DFT results

Within LDA, a (111)-cut slab of iron (ca. 8 Å thick) is found to have a WF of 3.49 eV.
Within LDA, a (11-20)-oriented surface of As3Mg2Sn2 (R3m, No. 160) (6.1 Å slab) is found to have a WF of 4.51 eV.
Within PBEsol, a (100)-oriented surface of N2VW (Imm2, No. 44) (9.8 Å slab) is found to have a WF of 4.48 eV.
Within PBEsol, a (001)-cut slab of MoSi6W2 (film thickness ca. 10 Å, Miller indices {100} in the underlying tetragonal lattice, Ta substitution at the outermost W positions) is found to have a WF of 5.00 eV.
A (001)-oriented surface of LaMnSi2 (Cmcm, No. 63) (8.0 Å slab) was studied in PBEsol, where its WF equals 3.68 eV.
Within PBEsol, a (001)-cut slab of Al2Co (thickness of about 8 Å, with substitution of the outermost Al by Ru) is found to have a WF of 4.57 eV.
Within PBE, a (110)-oriented surface of Heusler Co2MnSi (5.9 Å slab) is found to have a WF of 4.71 eV.
A (100)-oriented surface of CuSn2Zr (P4/nmm, No. 129) (6.2 Å slab) was studied in vdW-DF-C09, where its WF equals 4.14 eV.